Computed values

crystal	symmetry	system	theory	remark	result
reaction SiH3CH3* → SiH2CH3* + H* on Ni/Si-terminated NiSi(111) with 1.9 dmap (1-dimethylamino-2-propoxide) per nm² preadsorbed	-	1.54 nm² cell, dmap: 1-dimethylamino-2-propoxide	RPBE//rev-vdW-DF2	the layer has a lower arrangement that the search missed; the saddle has no imaginary mode on a rigid slab; the barrier may be too low, as DFT didn't follow the whole path; the clean surface's cell may differ in width	change in transition-state energy from the clean surface, with both energies relative to the gas 0.02 eV
amorphous In-Ga-Zn oxide (In:Ga:Zn = 3:1:1)	-	O atom (bonded to 3 In; 2.80 Å from the defect) at an O vacancy with one H 2.7 Å away (charge -1; as H on metal; the missing O was bonded to 4 In; the metals nearest to the vacant site are In at 1.9 Å, In at 2.3 Å, In at 2.6 Å, In at 2.7 Å and In at 2.8 Å)	r2SCAN meta-GGA	such values missed their lab check; a learned potential made the glass; it may ionize in a larger cell; metals trap two of the electrons, and in HSE06 such forms are almost never as stable as charge +1	¹⁷O quadrupolar coupling constant C_Q 5.64 MHz; asymmetry ηQ of the quadrupole coupling tensor 0.15
TaN	P-6m2	cleavage through a sheet of Re on Ta sites in the (10-10) plane, WC-type structure, 2.95 Re per nm² or 1 per 4 primitive cells of the plane, neutral cell, cut between atomic planes 1.70 Å apart, with N outermost on one side and Ta on the other	r2SCAN+rVV10 on r2SCAN geometries	not checked against measurements; r2SCAN probably overstates the clean faces' magnetism	change in the work of rigid separation from the pure host value, per rhenium atom -2.59 eV; rigid-block cohesive strength estimated at the separation of maximum traction in r2SCAN 54.5 GPa; relative change in peak traction compared with the pure crystal, estimated at the r2SCAN peak opening -16.1 %
reaction Mo(PhEt)2* + O* → Mo(cyclo[C(CHCH3)CHCHCHCHCH])(PhEt)* + OH* on Mo(110)	-	PhEt: ethylbenzene	harmonic transition-state theory on RPBE//rev-vdW-DF2	an adsorbate's ring lies on the surface, and has nearly left its metal	log10 of the reverse reaction rate per site in s⁻¹ at unit coverages and 300 °C -8.3
gaseous SiCl2BrI	-	name: bromodichloroiodosilane	G0W0@ωB97X-D3(BJ)//ωB97X-D3(BJ)	-	ionisation energy of occupied level 7, counted from the highest, degenerate levels grouped 14.1 eV; ionisation energy of occupied level 8, counted from the highest, degenerate levels grouped 14.5 eV; ionisation energy of occupied level 9, counted from the highest, degenerate levels grouped 14.9 eV; ionisation energy of occupied level 10, counted from the highest, degenerate levels grouped 17.7 eV
aluminium nitride	-	Sc_Al–V_Al complex, charge -2, spin 1/2, about C1 symmetry, nucleus: Al with 4 N at 1.87 to 1.90 Å, 1.87 Å from the atom with the most spin, the lower in isotropic coupling's size of 2 such	HSE06 hybrid DFT	the isotropic part lacks core polarization	²⁷Al isotropic hyperfine coupling constant -29.3 MHz; ²⁷Al anisotropic hyperfine constant b (A∥ = a + 2b) 1.10 MHz
a-In–Ga–Zn–O with cation ratio In:Ga:Zn = 1:1:4	-	O atom (bonded to 1 In, 1 Ga and 2 Zn at 1.87 to 2.14 Å) (the higher in coupling of 2 such), defect-free, quenched sample 5	HSE06 on r2SCAN geometries	such values missed their lab check; a learned potential made the glass	¹⁷O quadrupolar coupling constant C_Q 3.11 MHz
titanium monocarbide	Fm-3m	O_i, most stable site, O takes a site of C and pushes that atom out, O next to 6 Ti and 1 C, host C displaced off the lattice sites	r2SCAN meta-GGA	-	shortest oxygen-titanium distance 2.11 angstrom; shortest oxygen-carbon distance 2.48 angstrom; O–vacancy distance (vacancy on the nearest ideal C site) 0.20 angstrom
β-Si3N4(0001) with 6.0 OH and 6.0 NH per nm²	-	etch step (*N)2SiF2 + HF(g) + H2O(g) → (*N)SiF3 + *NH + H2O(g) (HF breaking the Si-N back bond, with H2O as the proton's relay; once the site has reacted with 1 HF; the site also has a dative bond to *NH2), 1.50 nm² cell	r2SCAN+rVV10	the surface is metastable, as it has a lower form	ZPE correction to the coadsorption energy of both molecules before reaction 0.19 eV; zero-point energy correction to the reaction energy from separated reactants to separated products 0.13 eV
a-In–Ga–Zn–O with cation ratio In:Ga:Zn = 2:3:1	-	O atom (bonded to 1 In, 1 Ga and 1 Zn; 3.65 Å from the defect) at interstitial H (charge +1; as a hydroxyl; nearest metals Zn at 2.5 Å, In at 2.7 Å, Zn at 2.7 Å, In at 2.8 Å and Ga at 3.1 Å)	r2SCAN meta-GGA	such values missed their lab check; a learned potential made the glass; includes a lasting rearrangement of the glass	¹⁷O quadrupolar coupling constant C_Q 4.55 MHz; asymmetry ηQ of the quadrupole coupling tensor 0.81
Si(100)-(2×1):F with one F on each dimer atom	-	etch step (*Si)GeF3 + F2(g) → *SiF + GeF4(g) (F2 breaking the last Ge-Si back bond; once the site has reacted with 2 F2; Ge in place of the reacting Si atom), 1.18 nm² cell	HSE06-D3(BJ)//r2SCAN+rVV10	not checked against measurements	E_ads before reaction (negative = bound) -0.05 eV
V_O near the a-SiO2/β-Ga2O3(-201) interface	-	6.1 Å into the β-Ga2O3 from interface 1, at a site bonded to 4 Ga, Fermi level at the VBM of β-Ga2O3, against O2 molecules	r2SCAN meta-GGA	one site in one model; not checked against measurements	formation energy of the +1 charge state 3.17 eV; formation energy of the 0 charge state 5.11 eV
gas-phase dissociation Cu(acac)(NH3)⁻ (in loosely held pieces) → Cu(NH3)⁻ (as loosely held pieces) + acac	-	acac: acetylacetonato	ωB97M-V//ωB97X-D3(BJ)	not checked against measurements; the ion is at best metastable; a dipole-bound anion wouldn't show in this basis	0 K dissociation energy 2.65 eV
ZrCl4 on GaN(10-10) with every top Ga capped by one NH2 and every top N capped by one H	-	coverage 1.01 per nm², intact	r2SCAN+rVV10	-	net Bader charge of the adsorbate -0.17 e; change in vacuum level on adsorption 1.96 eV
amorphous In-Ga-O with In:Ga = 1:5	-	Ga atom (bonded to 4 O; to 5 O without the defect; 3.92 Å from the defect) at an O vacancy holding one H (charge -1; as H on metal; the missing O was bonded to 3 Ga; nearest metals Ga at 1.8 Å, Ga at 1.8 Å, Ga at 2.6 Å, Ga at 3.4 Å and Ga at 3.5 Å)	HSE06 on r2SCAN geometries	such values missed their lab check; a learned potential made the glass; metals trap two of the electrons, and in HSE06 such forms are almost never as stable as charge +1; includes a lasting rearrangement of the glass	C_Q(⁷¹Ga) -26.1 MHz
amorphous In-Zn-O with In:Zn = 1:5	-	O atom (bonded to 1 In and 3 Zn; 3.16 Å from the defect) at an O vacancy (charge +2; the missing O was bonded to 4 Zn; nearest metals Zn at 2.2 Å, Zn at 2.2 Å, Zn at 2.3 Å, Zn at 2.6 Å and In at 2.9 Å)	r2SCAN meta-GGA	such values missed their lab check; a learned potential made the glass	¹⁷O quadrupolar coupling constant C_Q 2.67 MHz; asymmetry ηQ of the quadrupole coupling tensor 0.15